Computed values

A fluorine-for-oxygen substitution in Sc2WO6 (space group P42/mnm, No. 136) (defect at 4f (0.29, 0.29, 0), synthesis conditions under which it forms most readily) was studied in r2SCAN with HSE06 band edges (remark: further charges may be stable), where its midgap formation energy equals -0.66 eV.

CrSbS4 (space group C2/m) was studied in r2SCAN+rVV10, where its E_exf per unit area equals 17.4 meV Å⁻², its exfoliation energy equals 63 meV per atom and its exfoliation energy from a more stable stacking equals 17.7 meV Å⁻².

Within DFT-r2SCAN, a neutral oxygen-site vacancy in LiPbP3O9 (space group P-1, No. 2) (2i site at (0.43, 0.43, 0.84), O-rich conditions) is found to have an unrelaxed formation energy E_f of 4.56 eV and a total moment difference (final − initial) of 0.0 μ_B.

Paired Pd-on-Ta and Ta-on-Pd antisites in TaPd2 (space group Immm, No. 71) (charge: 0) was studied in DFT-r2SCAN, where its total energy change on exchanging the positions of two nearby atoms equals 1.34 eV.